Computed values

HfO2 (Pca21), In substituting for Hf, charge 0, spin 1/2, about C1 symmetry, nucleus: O with 3 Hf at 2.10 to 2.22 Å and 1 O at 2.32 Å, 2.32 Å from the atom with the most spin
functional: HSE06
remark: a lower, rearranged state exists; the electron may be partly the host's own
¹⁷O HFC principal value Aii (lowest in magnitude): 13.5 MHz
principal component of A(¹⁷O) with the second-largest magnitude: 14.7 MHz
¹⁷O HFC principal value Aii (greatest in magnitude): -182 MHz
core contribution to the ¹⁷O Fermi contact term: 56.1 MHz

MgO (Fm-3m), complex formed by Ti substituting for Mg and a Mg vacancy defect, charge -1, spin 1/2, about Cs symmetry, nucleus: O with 1 Ti at 2.10 Å and 5 Mg at 2.11 to 2.12 Å, 2.1 Å from the atom with the most spin, mean of 2 alike
functional: HSE06
¹⁷O HFC principal value Aii (lowest in magnitude): 4.25 MHz
principal component of A(¹⁷O) with the second-largest magnitude: 4.64 MHz
¹⁷O HFC principal value Aii (greatest in magnitude): -6.98 MHz
core contribution to the ¹⁷O Fermi contact term: 1.77 MHz

α-Al2O3, complex formed by C substituting for Al and F substituting for O, charge +1, spin 1/2, about C1 symmetry, nucleus: O with 1 C at 1.40 Å and 3 Al at 1.98 to 2.19 Å, 1.4 Å from the atom with the most spin
functional: HSE06
¹⁷O HFC principal value Aii (lowest in magnitude): -1.82 MHz
principal component of A(¹⁷O) with the second-largest magnitude: -4.68 MHz
¹⁷O HFC principal value Aii (greatest in magnitude): -42.9 MHz
core contribution to the ¹⁷O Fermi contact term: 7.76 MHz

beta-Ga2O3, complex formed by Li substituting for Ga and Ti substituting for Ga, charge +1, spin 1, on the Ga site with 4 O at a mean 1.84 Å and the Ga site with 6 O at a mean 2.00 Å, about C1 symmetry, nucleus: O with 3 Ga at 1.85 to 2.01 Å, 2.48 Å from the atom with the most spin
functional: HSE06
¹⁷O HFC principal value Aii (lowest in magnitude): -5.68 MHz
principal component of A(¹⁷O) with the second-largest magnitude: -5.80 MHz
¹⁷O HFC principal value Aii (greatest in magnitude): -42.5 MHz
core contribution to the ¹⁷O Fermi contact term: 10.3 MHz

ordered Hf0.5Zr0.5O2 (Pc), complex formed by N substituting for O and Sc substituting for Hf, polar orthorhombic phase, Hf and Zr in alternate (001) planes, charge +3, spin 1/2, on the O site with 2 Hf and 1 Zr at a mean 2.11 Å, about C1 symmetry, nucleus: O with 1 N at 1.35 Å, 1 Sc at 2.25 Å and 2 Zr at 2.31 to 2.45 Å, 1.35 Å from the atom with the most spin
functional: HSE06
¹⁷O HFC principal value Aii (lowest in magnitude): 7.62 MHz
principal component of A(¹⁷O) with the second-largest magnitude: 9.83 MHz
¹⁷O HFC principal value Aii (greatest in magnitude): -71.6 MHz
core contribution to the ¹⁷O Fermi contact term: 19.9 MHz

cubic In2O3, complex formed by Ti substituting for In and interstitial O, charge +2, spin 1/2, on the In site with 6 O at a mean 2.19 Å, about C1 symmetry, nucleus: O with 1 O at 1.31 Å, 1 Ti at 2.13 Å and 1 In at 2.27 Å, part of the defect and with the most spin
functional: HSE06
¹⁷O HFC principal value Aii (lowest in magnitude): 44.1 MHz
principal component of A(¹⁷O) with the second-largest magnitude: 50.0 MHz
¹⁷O HFC principal value Aii (greatest in magnitude): -235 MHz
core contribution to the ¹⁷O Fermi contact term: 79.3 MHz

monoclinic ZrO2 (P21/c), Au substituting for Zr, charge 0, spin 1/2, about C1 symmetry, nucleus: O with 3 Zr at 2.08 to 2.18 Å, 2.71 Å from the atom with the most spin
functional: HSE06
remark: this charge is never the stable one
¹⁷O HFC principal value Aii (lowest in magnitude): 0.50 MHz
principal component of A(¹⁷O) with the second-largest magnitude: 0.79 MHz
¹⁷O HFC principal value Aii (greatest in magnitude): -10.8 MHz
core contribution to the ¹⁷O Fermi contact term: 3.00 MHz

rutile GeO2 (P42/mnm), Si on Ge's site next to a vacancy of Ge, charge -3, spin 1/2, about C1 symmetry, nucleus: O with 1 Si at 1.80 Å and 2 Ge at 1.90 to 1.96 Å, 2.32 Å from the atom with the most spin
functional: HSE06
¹⁷O HFC principal value Aii (lowest in magnitude): -7.81 MHz
principal component of A(¹⁷O) with the second-largest magnitude: -8.39 MHz
¹⁷O HFC principal value Aii (greatest in magnitude): -70.7 MHz
core contribution to the ¹⁷O Fermi contact term: 17.3 MHz

hexagonal La2O3 (P-3m1), complex formed by Y substituting for La and an interstitial H atom, charge 0, spin 1/2, about Cs symmetry, nucleus: O with 4 La at 2.36 to 2.44 Å and 1 H at 2.45 Å, 2.45 Å from the atom with the most spin, mean of 2 alike
functional: HSE06
remark: this charge is never the stable one
¹⁷O HFC principal value Aii (lowest in magnitude): -1.84 MHz
principal component of A(¹⁷O) with the second-largest magnitude: -1.92 MHz
¹⁷O HFC principal value Aii (greatest in magnitude): -32.7 MHz
core contribution to the ¹⁷O Fermi contact term: 8.78 MHz

alpha-quartz SiO2 (P3221), complex formed by S substituting for O and Zr substituting for Si, charge -1, spin 1/2, about C1 symmetry, nucleus: O with 2 Si at 1.60 to 1.63 Å, 3.64 Å from the atom with the most spin
functional: HSE06
¹⁷O HFC principal value Aii (lowest in magnitude): -27.5 MHz
principal component of A(¹⁷O) with the second-largest magnitude: -27.6 MHz
¹⁷O HFC principal value Aii (greatest in magnitude): -31.7 MHz
core contribution to the ¹⁷O Fermi contact term: 0.39 MHz

bixbyite Y2O3, complex formed by N substituting for O and an interstitial H atom, charge +1, spin 1/2, about C1 symmetry, nucleus: O with 4 Y at 2.25 to 2.34 Å, 3.02 Å from the atom with the most spin
functional: HSE06
remark: this charge is never the stable one
¹⁷O HFC principal value Aii (lowest in magnitude): 0.40 MHz
principal component of A(¹⁷O) with the second-largest magnitude: 0.49 MHz
¹⁷O HFC principal value Aii (greatest in magnitude): -8.15 MHz
core contribution to the ¹⁷O Fermi contact term: 2.22 MHz

wurtzite ZnO (P63mc), Re substituting for Zn, charge +3, spin 1, about C3v symmetry, nucleus: O with 4 Zn at 1.90 to 2.00 Å, 4.36 Å from the atom with the most spin, mean of 6 alike
functional: HSE06
¹⁷O HFC principal value Aii (lowest in magnitude): -0.69 MHz
principal component of A(¹⁷O) with the second-largest magnitude: -0.74 MHz
¹⁷O HFC principal value Aii (greatest in magnitude): -1.78 MHz
core contribution to the ¹⁷O Fermi contact term: 0.19 MHz